Computed values

We ran MACE-MPA-0 (machine-learned potential) on Ba2ZnGe (space group Amm2) and found that its bulk modulus K is 26 GPa.
When orthorhombic AgNaO (space group Cmme) is calculated with DFT (PBEsol), the bulk modulus K is 60 GPa.
When Sc2AsSe (space group P4/mmm) is calculated with DFT-LDA, the bulk modulus K is 100 GPa.
We ran hybrid DFT (HSE06) on tetragonal GaPdRuTi (space group I-4m2) and found that its bulk modulus K is 208 GPa.
When tetragonal InRu3Si2 (space group P4/mmm) is calculated with DFT (PBEsol), the bulk modulus K is 226 GPa.
We ran SevenNet-0 (machine-learned potential) on tetragonal Cu4Fe3Ga (space group P4/mmm) and found that its bulk modulus K is 154 GPa.
We ran PET-OMat-S (machine-learned potential) on trigonal Al4NP2Sb (space group P3m1) and found that its bulk modulus K is 78 GPa.
We ran PET-OMAD-S+D3(BJ) (machine-learned potential) on InSiTe3 (space group R-3) and found that its bulk modulus K is 38 GPa.